Crystal; Symmetry; System; Method; Remark; Result
NiNbGe2; P4/nmm, tetragonal; (101)-oriented surface, 10.1 Å film; DFT-PBEsol; -; total magnetic moment per atom 0.00 μB/atom
gersdorffite-Pca21 (NiAsS); -; -; DFT-PBEsol; -; bulk modulus B 131 GPa
Mo3Te4; R-3; Cr substituting for Mo, 1 in 12; r2SCAN+rVV10; doubtful: it includes the strain energy of another functional's geometry; substitution energy E_sub 0.65 eV
FeNi6; I4/mmm, tetragonal; (100)-oriented surface, 3.7 Å film; DFT (r2SCAN); -; calculated band-gap energy 0.00 eV
Y5PdCu4; P4/mmm, tetragonal; (101)-oriented surface, 10.1 Å film; HISS; -; D(E) averaged from about 0.2 eV below to about 0.2 eV above EF 0.509 states/eV per atom
SrMg2Ag; -; (001) slab, about 13 Å thick, with Cd for the outermost Mg; MS-PBEl; doubtful; D(E) averaged from about 0.2 eV below to about 0.2 eV above EF 0.527 states/eV per atom
ZrCoSiGe; R3m; As substituting for Si, 12.5% As; DFT (r2SCAN); -; "unit-cell edge length a 3.839 angstrom; cell length c 14.26 angstrom; ⟨d⟩ from the doped site to its 3 NNs 2.339 angstrom; relative change in mean atomic volume 0.713 %"
Pd3AuZn4; P4/mmm, tetragonal; (110)-oriented surface, 10.2 Å film; DFT (r2SCAN); -; work function 4.61 eV
Hf3Ta2NbN6; P3m1; O substituting for N (site 4 of 6), 1 in 24; DFT-PBEsol; -; substitution energy E_sub -0.82 eV
Sc4Ru3Pd; P4/mmm, tetragonal; -; r2SCAN+rVV10; -; D(E) averaged from about 0.4 eV below to about 0.4 eV above EF 0.527 states/eV per atom
IrSbTe; P2_13, cubic; (001)-oriented surface, 6.4 Å film; DFT (r2SCAN); -; ionization potential (IP) 4.90 eV
Sc2Ru3Al; Cmmm; -; DFT-PBEsol; -; volume per atom 15.0 Å³ per atom
Tl2Sn2S3; C2/c, monoclinic; V(S)⁰ center (2-fold site), 28-atom cell, from the pure elements; r2SCAN+SOC; doubtful: it includes the strain energy of another functional's geometry; energy of formation 2.20 eV
Ti4ZnGa11; P4mm, tetragonal; Hf(Ti) center (site 2 of 4), 25% Hf; hybrid DFT (HSE06); -; D(E) averaged from about 0.4 eV below to about 0.4 eV above EF 0.224 states/eV per atom
chalcopyrite MgGeAs2; -; Co(Ge) center, 1 in 10; PBEsol+DMFT; -; "largest screened d-shell local moment in the paramagnetic phase 0.876 Bohr magnetons; largest instantaneous d-shell magnetic moment 1.631 Bohr magnetons"
IrPdGe2; Pmn2_1, orthorhombic; -; SevenNet-l3i5 (machine-learned potential); -; bulk modulus B 139 GPa
HfTaC2; P4/nmm; (001) surface, 9.0 Å film; hybrid DFT (HSE06); -; D(E) averaged from about 0.2 eV below to about 0.2 eV above EF 0.219 states/eV per atom
WPtAl; I-4m2, tetragonal; Cd(Al) center (next to 6 Pt and 6 W), 1 in 8; r2SCAN+D3(BJ)-ATM; -; D(E) averaged from about 0.4 eV below to about 0.4 eV above EF 0.465 states/eV per atom
TiGeTe6; C2/m; sheet, 1 layer; optB86b-vdW; doubtful: it includes the strain energy of another functional's geometry; E_f -0.20 eV per atom
VCo3; P63/mmc; (0001) surface, 12.0 Å film; DFT (r2SCAN); doubtful; specific surface energy 1.93 J/m2
BaAu3Si; R3m; (11-20) surface, 6.8 Å film; hybrid DFT (HSE06); doubtful: the cells may differ in a second way, such as a distortion that only some of them made, so their differences needn't come from the stated change; work function 3.71 eV
In4AlP5; I-4m2; (100) surface, 4.1 Å film; HSEsol; -; conduction band minimum below the vacuum level 3.47 eV
Ga3Al2P3Sb2; R3m, rhombohedral; (11-20)-oriented surface, 8.1 Å film; DFT (r2SCAN); -; ionization potential (IP) 5.23 eV
CoCl3; P-31m; sheet, 4 layers; hybrid DFT (HSE06); -; calculated smallest direct gap 3.381 eV